With r²SCAN+D3(BJ), we obtain for Ti3Se2S4 [#12] (remark: without LO-TO splitting) a top zone-centre optical mode of 365 cm-1.
Calculations on ScCaKF6 [#174] with MVS yield a theoretical electronic band gap of 6.98 eV.
With MACE-MPA-0 (machine-learned potential), we obtain for BaNi3Li2 [P6/mmm] a heat of formation of 0.06 eV per atom.
With mBEEF, we obtain for Ti3GaB [Pm-3m] a heat of formation of -0.45 eV per atom.
Calculations on Mo5La [#123] with rev-vdW-DF2 yield a DOS near E_F (about ±0.2 eV) of 1.022 states/eV per atom.
Calculations on Ga3YO6 [#146] with DFT (r2SCAN) yield a VRH shear modulus G of 77.57 GPa, an E_Hill of 204.9 GPa, a highest phonon frequency at q = 0 for the cell used in the calculation of 685.9 cm-1, a mixing energy relative to Ga2O3 and Y2O3 in the R-3c structure of 47.23 meV/atom, a VRH Poisson's ratio of 0.321 and a polycrystalline longitudinal sound velocity of 6.931 km s⁻¹.
With SevenNet-0 (machine-learned potential), we obtain for PtAg5 [#65] a bulk modulus B of 108 GPa.
Calculations on Al3Fe5Mn [#42] with DFT (PBEsol) (remark: doubtful) yield a VRH Poisson's ratio of 0.288, a polycrystalline longitudinal sound velocity of 6.633 km s⁻¹, a v_t (polycrystal) of 3.617 km s⁻¹ and a Debye characteristic temperature from elastic data of 536.1 K.
With DFT (PBEsol), we obtain for SnNiCa [#129] a heat of formation of -0.51 eV per atom.
With LC-ωPBE, we obtain for F (fluorine) [#166] (4 GPa) (remark: doubtful: the result may owe much to the strain of another method's geometry) a theoretical minimum direct band gap of 11.56 eV.
Calculations on VTa5 [#123] with DFT (r2SCAN) (remark: without LO-TO splitting) yield a top zone-centre optical mode of 210 cm-1.
With DFT (PBEsol), we obtain for BaGeAs2O8 [C2/m] (-3% biaxial strain in the (001) plane, other dimensions held) a strain energy per atom of 17.10 meV/atom and an avg. in-plane stress (+ = tension) of -6.967 GPa.
Calculations on SnCu3 [#194] (ε_biax = -1.5% in the (11-20) plane) with DFT (r2SCAN) (remark: without LO-TO splitting) yield a top zone-centre optical mode of 237 cm-1.
Calculations on Ga3Y2N5 [#44] with DFT (PBEsol) yield a heat of formation of -0.90 eV per atom.
With OFR2, we obtain for SiC [C2/m] (-2.4% uniaxial strain along [100]) a strain energy per atom of 8.550 meV/atom and a uniaxial stress σ (positive in tension) of -10.11 GPa.
With DFT (PBEsol), we obtain for Fe2Pb2MgS5 [#160] a lowest q = 0 optical phonon frequency ν_opt (minus sign if imaginary) of 38.82 cm-1.